4H-SiC, substitutional Ga on the Si site, minimum-energy configuration at every charge state by DD-r2SCAN (remark: not checked against measurements) => relaxation volume for q = -1, E_F at the VBM 4.5 Å^3, relaxation volume of the defect with charge -1, electron chemical potential at the CBM 4.0 Å^3, dΔE_f/dε for (001) in-plane biaxial strain (positive in tension), q = -1, ε_F = 0 at the VBM -87 meV/%, rate of change of formation energy with axial tensile strain, stress applied along [100] only, charge -1, electron chemical potential at the valence band maximum -35 meV/%
monoclinic HfO2 [P21/c], Ni on Hf's site, in its lowest form at each charge by r²SCAN (remark: the spin is unsure; not checked against measurements) => relaxation volume for q = -1, E_F at the VBM -1.2 Å^3, relaxation volume of the defect with charge -1, electron chemical potential at the CBM -2.1 Å^3
alpha-quartz SiO2 [P3221], interstitial Zn, in the lowest form on its migration path by r²SCAN (remark: a rival form or path lies close; not checked against measurements) => defect relaxation volume for q = 0 26.8 Å^3
InGaZnO₄ (indium gallium zinc oxide) [P2/m], Zn-on-In antisite, ordered cation arrangement, most stable geometry at each charge q by DD-r2SCAN (remark: not checked against measurements) => defect relaxation volume for q = 0 -4.8 Å^3
Si, substitutional O atom, minimum-energy configuration at every charge state by HSE06 => defect relaxation volume for q = 0 -15.8 Å^3, minimum dE_f/dε over defect orientations for biaxial tensile strain in the (001) plane, charge state 0 9 meV/%, max. slope of formation energy vs. (001) biaxial tensile strain across orientational variants of the defect, charge 0 347 meV/%, strain sensitivity of the defect formation energy under [110] uniaxial tensile stress, signed minimum over orientations (q = 0) 4 meV/%, highest slope of formation energy vs. tensile strain among defect orientations, uniaxial stress along [110], charge 0 171 meV/%
C-type Y₂O₃, substitutional Zr on the Y site, minimum-energy configuration at every charge state by r²SCAN (remark: not checked against measurements) => relaxation volume for q = -1, E_F at the VBM -0.3 Å^3, relaxation volume of the defect with charge -1, electron chemical potential at the CBM -4.7 Å^3, lower bound over defect orientations of the formation energy change per unit tensile biaxial strain in the (001) plane, charge -1, Fermi level at VBM -2 meV/%, biaxial strain coefficient of the defect formation energy ((001) plane, tensile positive), highest value over all orientations, charge state -1, Fermi energy at the valence-band edge 5 meV/%, rate of change of the formation energy with uniaxial-stress tensile strain along [110], q = -1, Fermi energy at the valence band edge, lowest value over orientations -31 meV/%, max. dE_f/dε over orientations (uniaxial stress ∥ [110], tensile ε > 0, q = -1, E_F = E_VBM) 35 meV/%
zinc-blende GaAs [F-43m], Cu on Ga's site next to a vacancy of As, in its lowest form at each charge by r²SCAN => relaxation volume for q = -1, E_F at the VBM -15.4 Å^3, relaxation volume of the defect with charge -1, electron chemical potential at the CBM -33.2 Å^3, lower bound over defect orientations of the formation energy change per unit tensile biaxial strain in the (001) plane, charge -1, Fermi level at VBM 52 meV/%, biaxial strain coefficient of the defect formation energy ((001) plane, tensile positive), highest value over all orientations, charge state -1, Fermi energy at the valence-band edge 135 meV/%, rate of change of the formation energy with uniaxial-stress tensile strain along [110], q = -1, Fermi energy at the valence band edge, lowest value over orientations 14 meV/%, max. dE_f/dε over orientations (uniaxial stress ∥ [110], tensile ε > 0, q = -1, E_F = E_VBM) 108 meV/%
GaN (gallium nitride), complex of a Ga monovacancy and substitutional La on the Ga site, in the lowest-energy configuration along its migration path by PBEsol (remark: a rival form or path lies close; not checked against measurements) => relaxation volume for q = -3, E_F at the VBM 15.5 Å^3, relaxation volume of the defect with charge -3, electron chemical potential at the CBM -1.3 Å^3
beta-Ga2O3 [C2/m], Au on Ga's site, in its lowest form at each charge by r²SCAN (remark: not checked against measurements) => relaxation volume for q = +2, E_F at the VBM 4.4 Å^3, relaxation volume of the defect with charge +2, electron chemical potential at the CBM 18.8 Å^3, dΔE_f/dε for (001) in-plane biaxial strain (positive in tension), q = +2, ε_F = 0 at the VBM -56 meV/%, rate of change of formation energy with axial tensile strain, stress applied along [100] only, charge +2, electron chemical potential at the valence band maximum 16 meV/%
α-Al₂O₃, oxygen–aluminum divacancy, minimum-energy configuration at every charge state by DD-r2SCAN (remark: not checked against measurements) => defect relaxation volume for q = 0 3.8 Å^3
MgO [Fm-3m], interstitial Cl, in the lowest form on its migration path by PBEsol (remark: not checked against measurements) => relaxation volume for q = +1, E_F at the VBM 27.6 Å^3, relaxation volume of the defect with charge +1, electron chemical potential at the CBM 37.4 Å^3
AlN (aluminum nitride), complex of a N self-interstitial and a N self-interstitial, minimum-energy configuration at every charge state by DD-r2SCAN (remark: not checked against measurements) => relaxation volume for q = +1, E_F at the VBM 18.1 Å^3, relaxation volume of the defect with charge +1, electron chemical potential at the CBM 25.2 Å^3, dΔE_f/dε for (001) in-plane biaxial strain (positive in tension), q = +1, ε_F = 0 at the VBM -467 meV/%, rate of change of the formation energy with uniaxial-stress tensile strain along [100], q = +1, Fermi energy at the valence band edge, lowest value over orientations -255 meV/%, max. dE_f/dε over orientations (uniaxial stress ∥ [100], tensile ε > 0, q = +1, E_F = E_VBM) -11 meV/%